DFT (LDA) run on calcium and hafnium co-doped zinc blende Al₀.₆₇Sc₀.₃₃N, 4.17 at.% Ca and 4.17 at.% Hf on the cation sublattice, zero pressure, one Al₂₈Sc₁₆Hf₂Ca₂N₄₈ SQS (remark: not checked against measurements) finished: a-axis lattice constant = 4.550 Å
r2SCAN+rVV10 run on (Na, Sc) co-doped layered hexagonal ZnO with 8.33% Na and 8.33% Sc on the cation sites, layers held flat, zero pressure, one Zn₄₀Na₄Sc₄O₄₈ SQS (remark: not checked against measurements) finished: a-axis lattice constant = 3.461 Å, lattice parameter c = 4.443 Å
DFT-r2SCAN run on PtAl2 in Fm-3m, fluorite-type structure, under a constant hydrostatic pressure of 8 GPa finished: cell parameter a = 5.801 Å; vs experiment: PtAl2 (cubic, Fm-3m) at ambient pressure: a = 5.922 Å
DFT (LDA) run on lithium and hafnium co-doped zinc blende AlN, 2.08 at.% Li and 4.17 at.% Hf on the cation sublattice, zero pressure, one Al₄₅Hf₂LiN₄₈ SQS (remark: not checked against measurements) finished: a-axis lattice constant = 4.369 Å
DFT-r2SCAN run on rock salt AlN with As on 4.17% of the anion sites, fully relaxed Al₄₈N₄₆As₂ supercell (remark: not checked against measurements) finished: a-axis lattice constant = 4.107 Å
DFT-PBEsol run on cubic rocksalt (B1) AlN with gallium and yttrium substituting 4.17% and 4.17% of the cations, respectively, zero pressure, one Al₄₄Ga₂Y₂N₄₈ SQS (remark: not checked against measurements) finished: a-axis lattice constant = 4.101 Å
r2SCAN+rVV10 run on layered hexagonal (held flat) GaN with Be on 25% of the cation sites and Sn on 25% of the cation sites, stress-free, one quasi-random Ga24Be12Sn12N48 cell (remark: not checked against measurements) finished: a-axis lattice constant = 3.269 Å, lattice parameter c = 4.893 Å
DFT-PBEsol run on Pca2₁ Hf₀.₅Zr₀.₅O₂:N (3.12% anion-site substitution, 1.56% of O sites vacant for charge compensation), (001) film, -2% epitaxial strain, one Hf₁₆Zr₁₆O₆₁N₂ SQS supercell (remark: not checked against measurements) finished: a-axis lattice constant = 5.134 Å, unit-cell dimension along the b axis = 4.935 Å, lattice parameter c = 5.144 Å
DFT (LDA) run on cubic rocksalt (B1) AlN with calcium and germanium substituting 16.7% and 16.7% of the cations, respectively, zero pressure, one Al₃₂Ca₈Ge₈N₄₈ SQS (remark: not checked against measurements) finished: a-axis lattice constant = 4.186 Å
DFT-PBEsol run on polar orthorhombic (Pca21) HfO₂ with S on 3.12% of the anion sites, fully relaxed Hf₃₂O₆₂S₂ supercell (remark: not checked against measurements) finished: a-axis lattice constant = 5.259 Å, unit-cell dimension along the b axis = 5.054 Å, lattice parameter c = 5.054 Å
DFT-r2SCAN run on ZnO:Ca (25 cat%), layered hexagonal structure with the layers fixed flat, epitaxial constraint: wurtzite-phase (0001), biaxial strain +2%, single quasirandom configuration, Zn₃₆Ca₁₂O₄₈ (remark: not checked against measurements) finished: a-axis lattice constant = 3.446 Å, lattice parameter c = 4.752 Å
DFT (LDA) run on layered hexagonal (held flat) ZnS with Cd on 50% of the cation sites, stress-free, one quasi-random Zn24Cd24S48 cell (remark: not checked against measurements) finished: a-axis lattice constant = 4.112 Å, lattice parameter c = 5.619 Å
r2SCAN+rVV10 run on polar Pca2₁ ZrO₂ containing Al on 12.5% of cation sites together with compensating O-site vacancies on 3.12% of O sites, (001) film, +2% epitaxial strain, one Zr₂₈Al₄O₆₂ SQS supercell (remark: not checked against measurements; the polar phase is strongly distorted; a more distorted form of the stress-free polar phase is lower) finished: a-axis lattice constant = 5.382 Å, unit-cell dimension along the b axis = 5.115 Å, lattice parameter c = 5.009 Å
DFT (LDA) run on wurtzite ZnO co-doped with Na (16.7% of cation sites) and Y (16.7% of cation sites), zero pressure, one Zn₃₂Na₈Y₈O₄₈ SQS (remark: not checked against measurements) finished: a-axis lattice constant = 3.346 Å, lattice parameter c = 5.101 Å
DFT-PBEsol run on rutile TiO2 with 1 Al for Ti and 1 interstitial H in 8 formula units, lowest arrangement found, (101) film clamped to the lattice of RuO2, space group P1, the ideal rutile cell's axes (remark: not checked against measurements; for one orientation of the dopants; the film keeps a shear from its dopants' order) finished: a-axis lattice constant = 4.663 Å, length of lattice vector b = 4.407 Å, c = 2.944 Å
DFT (LDA) run on iron-doped wurtzite GaN (16.7% of cation sites), zero pressure, one Ga₄₀Fe₈N₄₈ SQS (remark: not checked against measurements; an electronic state is unsure) finished: a-axis lattice constant = 3.145 Å, lattice parameter c = 5.146 Å
DFT (LDA) run on cubic rocksalt (B1) AlN with strontium and germanium substituting 4.17% and 4.17% of the cations, respectively, zero pressure, one Al₄₄Sr₂Ge₂N₄₈ SQS (remark: not checked against measurements) finished: a-axis lattice constant = 4.080 Å
DFT (LDA) run on (In, Gd) co-doped layered hexagonal AlN with 4.17% In and 4.17% Gd on the cation sites, layers held flat, zero pressure, one Al₄₄In₂Gd₂N₄₈ SQS (remark: not checked against measurements) finished: a-axis lattice constant = 3.324 Å, lattice parameter c = 4.207 Å
DFT-r2SCAN run on (Be, Ti) co-doped layered hexagonal GaN with 12.5% Be and 12.5% Ti on the cation sites, layers held flat, zero pressure, one Ga₃₆Be₆Ti₆N₄₈ SQS (remark: not checked against measurements) finished: a-axis lattice constant = 3.263 Å, lattice parameter c = 4.713 Å
DFT-PBEsol run on a (110) superlattice of perovskite SrZrO3 and BaZrO3, 1 and 1 cation planes in turn, stress-free, space group P42/nmc, pseudocubic axes a ≤ b (remark: not checked against measurements; its symmetry isn't settled) finished: a-axis lattice constant = 4.135 Å, length of lattice vector b = 4.135 Å, c = 4.138 Å, formula unit volume Vfu = 70.77 Å3, mean interoctahedral B–X–B bond angle = 161.4 degrees
DFT (LDA) run on polar orthorhombic (Pca21) ZrO2 with Y on 6.25% of the cation sites and Mo on 3.12% of the cation sites, stress-free, one quasi-random Zr29Y2MoO64 cell (remark: not checked against measurements) finished: a-axis lattice constant = 5.221 Å, unit-cell dimension along the b axis = 5.028 Å, lattice parameter c = 5.043 Å
DFT-r2SCAN run on layered hexagonal (held flat) Al0.75Sc0.25N with C on 2.08% of the anion sites and O on 2.08% of the anion sites, zero pressure, one Al₃₆Sc₁₂CN₄₆O SQS (remark: not checked against measurements) finished: a-axis lattice constant = 3.393 Å, lattice parameter c = 4.282 Å
r2SCAN+rVV10 run on rock salt GaN with Zn on 37.5% of the cation sites and W on 12.5% of the cation sites, stress-free, one quasi-random Ga24Zn18W6N48 cell (remark: not checked against measurements) finished: a-axis lattice constant = 4.349 Å
r2SCAN+rVV10 run on rutile TiO2 with 1 Er for Ti and 1 Ta for Ti in 16 formula units, lowest arrangement found, stress-free, space group Cm, the ideal rutile cell's axes a ≤ b (remark: not checked against measurements; the rutile cell can't hold a distortion that may lower it) finished: a-axis lattice constant = 4.621 Å, length of lattice vector b = 4.621 Å, c = 2.992 Å, formula unit volume Vfu = 31.94 Å3, maximum deviation of the cell angles from 90° = 0.4 degrees
RPBE run on hafnium carbide in Fm-3m finished: cell parameter a = 4.681 Å; vs experiment: a = 4.64 Å
DFT-PBEsol run on anatase cell of 16 TiO₂ units with dysprosium replacing 1 of the titanium atoms and 1 H in the interstices, minimum-energy configuration among those sampled, fully optimized, Pm symmetry, axes as in undistorted anatase, ordered a ≤ b (remark: not checked against measurements) finished: a-axis lattice constant = 3.790 Å, length of lattice vector b = 3.795 Å, c = 9.739 Å, formula unit volume Vfu = 35.02 Å3, maximum deviation of the cell angles from 90° = 0.4 degrees
r2SCAN+rVV10 run on (Ca, Zr) co-doped layered hexagonal AlN with 8.33% Ca and 8.33% Zr on the cation sites, layers held flat, epitaxial constraint: wurtzite-phase (0001), biaxial strain -1%, single quasirandom configuration, Al₄₀Ca₄Zr₄N₄₈ (remark: not checked against measurements) finished: a-axis lattice constant = 3.174 Å, lattice parameter c = 4.631 Å
r2SCAN+rVV10 run on (Mg, Hf) co-doped layered hexagonal AlN with 16.7% Mg and 16.7% Hf on the cation sites, layers held flat, epitaxial constraint: wurtzite-phase (0001), biaxial strain -1%, single quasirandom configuration, Al₃₂Mg₈Hf₈N₄₈ (remark: not checked against measurements) finished: a-axis lattice constant = 3.203 Å, lattice parameter c = 4.565 Å
DFT-r2SCAN run on rock salt AlN with B on 8.33% of the cation sites and Gd on 8.33% of the cation sites, stress-free, one quasi-random Al40B4Gd4N48 cell (remark: not checked against measurements) finished: a-axis lattice constant = 4.179 Å
DFT-PBEsol run on perovskite RbNbO3, stress-free, space group Amm2, pseudocubic axes a ≤ b ≤ c (remark: the perovskite cell is probably only metastable; one mode may be slightly unstable) finished: a-axis lattice constant = 3.984 Å, length of lattice vector b = 4.111 Å, c = 4.111 Å, formula unit volume Vfu = 67.33 Å3
DFT-PBEsol run on polar orthorhombic (Pca21) Hf₀.₅Zr₀.₅O₂ with Sn on 6.25% of the cation sites, (111) film, +2% epitaxial strain, one Hf₁₅Zr₁₅Sn₂O₆₄ SQS supercell (remark: not checked against measurements) finished: a-axis lattice constant = 5.307 Å, unit-cell dimension along the b axis = 5.070 Å, lattice parameter c = 5.088 Å
r2SCAN+rVV10 run on anatase TiO2 with 1 Y for Ti and 1 Sb for Ti in 16 formula units, lowest arrangement found, stress-free, space group C2, the ideal anatase cell's axes a ≤ b (remark: not checked against measurements) finished: a-axis lattice constant = 3.809 Å, length of lattice vector b = 3.809 Å, c = 9.722 Å, formula unit volume Vfu = 35.26 Å3, maximum deviation of the cell angles from 90° = 0.1 degrees